Computed values

Q: What does r2SCAN+rVV10 give for ordered Mg$_{0.4}$Cd$_{0.2}$Zn$_{0.4}$Te (I$\bar{4}$m2, tetragonal) (for T = 300 K)?
A: The 100 × F$_{cubic}$/F$_{harmonic}$ at classical thermal displacements is 23, the four-phonon scattering as a percentage of all scattering of heat-carrying phonons is 23 and the coherence contribution to lattice thermal conductivity in percent is 2.

Task: estimate the r2SCAN+U result for paramontroseite VO$_2$ (for T = 300 K).
Answer: 100 × F$_{cubic}$/F$_{harmonic}$ at classical thermal displacements 14, four-phonon scattering as a percentage of all scattering of heat-carrying phonons 5 and coherence contribution to lattice thermal conductivity in percent 4

Q: What does r²SCAN give for Tb2Sn2O7 (Fd-3m) (at 600 K)?
A: The 100 × F$_{cubic}$/F$_{harmonic}$ at classical thermal displacements is 19, the four-phonon scattering as a percentage of all scattering of heat-carrying phonons is 21 and the coherence contribution to lattice thermal conductivity in percent is 31.

Q: What does r2SCAN+rVV10 give for SnNa$_8$Sb$_4$ (Fd$\bar{3}$m, cubic) (for T = 300 K)?
A: The 100 × F$_{cubic}$/F$_{harmonic}$ at classical thermal displacements is 25, the four-phonon scattering as a percentage of all scattering of heat-carrying phonons is 10 and the coherence contribution to lattice thermal conductivity in percent is 22.